DFT results

When HfTi5Pd6 (Cmmm) is calculated with DFT (r2SCAN), the mean Bader charge (Hf) is 1.49 e, the mean Bader charge (Ti) is 1.23 e and the mean Bader charge (Pd) is -1.28 e.
We ran DFT (r2SCAN) on Ag2Ca6Rh (P-62m) and found that its mean Bader charge (Ca) is 1.22 e, its mean Bader charge (Rh) is -3.07 e and its mean Bader charge (Ag) is -2.12 e.
When AgIn3PdPtY3 (P-6) is calculated with DFT (r2SCAN), the mean Bader charge (Y) is 1.70 e, the mean Bader charge (Pd) is -1.45 e, the mean Bader charge (Pt) is -1.94 e, the mean Bader charge (Ag) is -0.89 e and the mean Bader charge (In) is -0.27 e.
We ran r2SCAN+rVV10 on CsNp2Rb3Te6 (C2/m) and found that its mean Bader charge (Cs) is 0.72 e, its mean Bader charge (Rb) is 0.79 e, its mean Bader charge (Np) is 1.69 e and its mean Bader charge (Te) is -1.08 e.
When La2SrZn6 (P6/mmm) is calculated with DFT (r2SCAN), the mean Bader charge (Sr) is 1.33 e, the mean Bader charge (La) is 1.36 e and the mean Bader charge (Zn) is -0.68 e.
We ran DFT (r2SCAN) on L21 Fe2HfSi and found that its mean Bader charge (Fe) is -0.55 e, its mean Bader charge (Hf) is 1.42 e and its mean Bader charge (Si) is -0.32 e.
When BiK2O6Pu (Fm-3m) is calculated with r2SCAN+U, the mean Bader charge (K) is 0.87 e, the mean Bader charge (Bi) is 2.10 e, the mean Bader charge (Pu) is 2.73 e and the mean Bader charge (O) is -1.09 e.
When AmGd6O12 (R-3) is calculated with DFT (r2SCAN), the mean Bader charge (Gd) is 2.15 e, the mean Bader charge (Am) is 2.51 e and the mean Bader charge (O) is -1.29 e.
We ran r2SCAN+U+rVV10 on Br8Hg2K2Ni (P-1) and found that its mean Bader charge (K) is 0.86 e, its mean Bader charge (Hg) is 0.71 e, its mean Bader charge (Ni) is 1.00 e and its mean Bader charge (Br) is -0.52 e.
We ran DFT (r2SCAN) on AgAu5Mg2 (I4/mmm) and found that its mean Bader charge (Mg) is 1.64 e, its mean Bader charge (Ag) is -0.12 e and its mean Bader charge (Au) is -0.63 e.
When F8Fr3Te (I-42m) is calculated with DFT (r2SCAN), the mean Bader charge (Fr) is 0.94 e, the mean Bader charge (Te) is 3.15 e and the mean Bader charge (F) is -0.75 e.
When Au2Na2Te4Th (C2/m) is calculated with r2SCAN+rVV10, the mean Bader charge (Na) is 0.86 e, the mean Bader charge (Au) is -0.35 e, the mean Bader charge (Th) is 2.03 e and the mean Bader charge (Te) is -0.76 e.